DFT results

| Formula | Symmetry | Method | Remark | Result |
|---|---|---|---|---|
| tetragonal YIrPdGe2 | I-4m2 | DFT-r2SCAN | metallic, and in good metals electrons carry most of the heat | ratio of bulk modulus to shear modulus 3.33; compressional wave velocity 4.43 km s⁻¹; transverse sound velocity 2.05 km s⁻¹; average speed of sound 2.31 km s⁻¹; θ_D 263 K; κ_L,min 0.70 W m⁻¹ K⁻¹ |
| hexagonal Ba5Al5Bi | P-6m2 | DFT-r2SCAN | - | compression modulus 31 GPa |
| monoclinic Ba2LaPaS6 | P21/c | r2SCAN+rVV10 | - | average Bader volume of Ba 27.7 Å3; average Bader volume of La 20.9 Å3; average Bader volume of Pa 18.4 Å3; average Bader volume of S 32.6 Å3 |
| Ag3AuZn | C2/m | DFT-r2SCAN | - | unscreened Drude plasma energy 7.49 eV; minimum principal-axis bare plasma energy ħω_p,min 7.06 eV; −ε′/ε″ (633 nm) 4.4; solar-weighted absorptance of an optically thick sample 14 %; light transmittance τ_v of a 10 nm layer 48 %; energy width ΔE of the hyperbolic window 0.00 eV |
| orthorhombic Y2Cu2Ga3 | Cmcm | DFT-r2SCAN | - | absorption cross section per unit volume of a small sphere in water from 400 to 700 nm 18 μm²/μm³; absorption cross section per unit volume of a small sphere in water from 700 to 1350 nm 7.6 μm²/μm³ |
| tetragonal CrVMoO6 | P42nm | r2SCAN+U | - | compression modulus 247 GPa |
| monoclinic Y3Au2Ga4 | C2/m | DFT-r2SCAN | - | unscreened Drude plasma energy 3.16 eV; minimum principal-axis bare plasma energy ħω_p,min 2.70 eV; lowest volume plasmon energy E_p 13.50 eV; −ε′/ε″ (633 nm) 0.14; solar-weighted absorptance of an optically thick sample 44 %; light transmittance τ_v of a 10 nm layer 26 % |
| orthorhombic BaCuTiSe3 | Cmcm | DFT-HSE06 | - | calculated smallest direct gap 1.65 eV |
| trigonal Li3LaP2 | P-3m1 | DFT-HSE06 | - | calculated VBM–CBM gap 1.0 eV |
| orthorhombic Na2TeCl5 | Cmcm | r2SCAN+rVV10 | - | calculated E_g (with SOC) 0.00 eV |
| monoclinic CoFeP4O12 | C2/c | r2SCAN+U | - | ratio of bulk modulus to shear modulus 2.11; compressional wave velocity 5.73 km s⁻¹; transverse sound velocity 3.09 km s⁻¹; average speed of sound 3.45 km s⁻¹; θ_D 448 K; κ_L,min 1.3 W m⁻¹ K⁻¹ |
| orthorhombic Cs2RbInAs2 | Ibam | r2SCAN+rVV10 | - | number of 5p electrons per indium atom in filled states 1.8; number of 4s electrons per arsenic atom in filled states 1.7; DOS-weighted average of E − E_VBM over occupied As 4s states -9.38 eV; number of 4p electrons per arsenic atom in filled states 4.3; DOS-weighted average of E − E_VBM over occupied As 4p states -1.09 eV |